First-principles data

Crystal  Space group  System  Functional  Remark  Result
Ti<sub>2</sub>Sn<sub>3</sub>S<sub>4</sub>Se<sub>6</sub>  Cm  -  r2SCAN+D3(BJ)  -  mean spacing of the layers 6.053 Å
Ge<sub>3</sub>O<sub>4</sub>  Pbam  (010) face, d<sub>slab</sub> = 8.4 Å  r2SCAN  -  electron affinity 3.80 eV
Ba3Li2ZnCd3Ga6  C2  -  PET-OMAD-S (machine-learned potential)  -  shear modulus (Hill average) 17.46 GPa; Young's modulus (Hill average) 45.27 GPa; highest zone-centre vibration of the computed cell 328.2 cm⁻¹; energy of mixing from BaZnCdGa2 and BaLiCdGa2 in the Imm2 structure -0.704 meV/atom; Poisson's ratio (Hill average) 0.296; longitudinal speed of sound in a polycrystal 3.194 km/s
Ni<sub>6</sub>GaAl<sub>5</sub>  Cmmm  (010) face, d<sub>slab</sub> = 12.2 Å  r2SCAN  -  mean distance to the nearest neighbour 2.449 Å; distance between the film's outermost nuclei 10.39 Å; shortest distance between two atoms 2.387 Å
Sr<sub>2</sub>PbGe<sub>2</sub>  Cmmm  (100) face, d<sub>slab</sub> = 8.1 Å  r2SCAN+rVV10  -  surface energy 0.91 J/m2
CuAg<sub>5</sub>Sn<sub>2</sub>Sb<sub>2</sub>  Pm  -  PBEsol  -  volume 20.1 Å³/atom
TeOSe  P2<sub>1</sub>/m  substitutional Sb impurity at the Se site, substituted fraction x = 1/8  optB88-vdW  -  net spin moment of the cell 0.998 μB; largest spin moment on one atom 0.246 μB
Y<sub>2</sub>Pt<sub>3</sub>ZnGa<sub>4</sub>  C222  substitutional Cu impurity at the Pt site (4-fold site), substituted fraction x = 1/9  HISS  -  density of states within about 0.4 eV of the Fermi level 0.392 states/eV per atom
ordered GaTe<sub>0.5</sub>S<sub>0.5</sub>  P6<sub>3</sub>mc  2D form, 2 monolayers  LDA  doubtful  ionization energy 4.47 eV
ScInTe<sub>3</sub>  Cc  substitutional Lu impurity at the Sc site, substituted fraction x = 1/6  MS-PBEl  doubtful: it includes the strain energy of another functional's geometry  substitution energy -0.13 eV
RuCuO<sub>4</sub>  -  film with its surfaces parallel to the (010) planes, thickness ≈ 9 Å, indexed as {100} in the underlying tetragonal cell, Se substituted for the outermost O  LDA  -  density of states within about 0.2 eV of the Fermi level 0.550 states/eV per atom
YTaGe  P4/nmm  (100) face, d<sub>slab</sub> = 4.0 Å  r2SCAN+SOC  -  calculated band gap 0.00 eV
NbPtGe  P2<sub>1</sub>/m  neutral missing Pt atom (next to 4 Ge), vs. pure elements, 36 atoms/cell  PBEsol  -  defect formation energy 1.16 eV
Cd2Hg2ZnTe5  I-4m2  -  PBEsol  -  volume 33.0 Å³/atom
Bi<sub>2</sub>SbTe  R-3m  (10-10) face, d<sub>slab</sub> = 6.6 Å  r2SCAN  -  density of states within about 0.2 eV of the Fermi level 0.540 states/eV per atom
Y<sub>4</sub>Zn<sub>2</sub>Ge<sub>2</sub>AsN<sub>7</sub>  Cm  near configuration  PET-MAD-S 1.6+D3(BJ) (machine-learned potential)  -  interaction energy of the pair (negative for attraction) 4.378 eV
La<sub>3</sub>Ag<sub>2</sub>Al<sub>4</sub>  -  film with its surfaces parallel to the (001) planes, film thickness ~8 Å, plane indexed on the ordered lattice, Mg replacing the outermost Al atoms  HSE06  -  calculated band gap 0.00 eV
AgZn<sub>4</sub>  Immm  (001) face, d<sub>slab</sub> = 20.4 Å  OFR2  doubtful: it includes the strain energy of another functional's geometry  surface energy 1.27 J/m2
K<sub>2</sub>CuAgHf<sub>2</sub>S<sub>6</sub>  Amm2  -  PET-OMat-S (machine-learned potential)  -  shear modulus (Hill average) 21.62 GPa; Young's modulus (Hill average) 54.41 GPa; highest zone-centre vibration of the computed cell 328.8 cm⁻¹; Poisson's ratio (Hill average) 0.258; longitudinal speed of sound in a polycrystal 3.674 km/s; transverse speed of sound in a polycrystal 2.097 km/s
Sn<sub>3</sub>Bi<sub>12</sub>S<sub>19</sub>Cl<sub>2</sub>  Cm  near configuration  rVV10  doubtful  interaction energy of the pair (negative for attraction) 0.151 eV
Ti<sub>2</sub>Ru<sub>4</sub>Ni<sub>2</sub>Al<sub>3</sub>Si  I4mm  -  PET-OMat-S (machine-learned potential)  -  transverse speed of sound in a polycrystal 3.494 km/s; elastic Debye temperature 488.9 K
Ta<sub>2</sub>Te<sub>2</sub>Se  C2/m  2D form, 2 monolayers  r2SCAN+D3(BJ)  -  cleavage energy 0.49 J/m2
Ca4Zn3Cu3Al2  Pm  -  PBEsol  -  density of states within about 0.4 eV of the Fermi level 0.469 states/eV per atom; shear modulus (Hill average) 35.94 GPa; Young's modulus (Hill average) 90.61 GPa; highest zone-centre vibration of the computed cell 266.1 cm⁻¹; Poisson's ratio (Hill average) 0.261; longitudinal speed of sound in a polycrystal 4.962 km/s
Mo3Al2C  P4132  O substituting for C, 1 in 4  r2SCAN+D3(BJ)  -  density of states within about 0.4 eV of the Fermi level 0.639 states/eV per atom
CoO8Cl2  R-3  sheet, 1 layer  mBEEF  -  electron affinity 6.36 eV
CoNi2Cu2Al5  P4mm  (110) surface, 6.1 Å film  PBEsol  -  surface energy 1.63 J/m2
InGa3Se4Te2  Cm  neutral Te vacancy (next to 1 Ga and 2 In), 30-atom cell, from the pure elements  PET-MAD-S 1.6 (machine-learned potential)  -  defect formation energy 1.72 eV
Pt<sub>3</sub>B  P6<sub>3</sub>22  substitutional Al impurity at the B site, substituted fraction x = 1/6  r2SCAN  doubtful  substitution energy 0.99 eV
Ti2MnF9  P-3m1  Zr substituting for Ti, 16.7% Zr  r2SCANh  -  calculated widest gap near the Fermi level 1.471 eV; calculated gap between filled and empty levels 0.372 eV; net spin moment of the cell 18 μB; largest spin moment on one atom 4.393 μB
BeGaAlSe<sub>4</sub>  I-4  neutral missing Be atom, vs. pure elements, 56 atoms/cell  PBEsol  -  defect formation energy 2.93 eV
V<sub>4</sub>GaGe  P4/mmm  (110) face, d<sub>slab</sub> = 8.9 Å  PBEsol  -  net moment 0.33 μB/atom
Sr2Ag4In3Al  P-4m2  neutral Ag interstitial, 30-atom cell  r2SCAN  -  density of states within about 0.4 eV of the Fermi level 0.443 states/eV per atom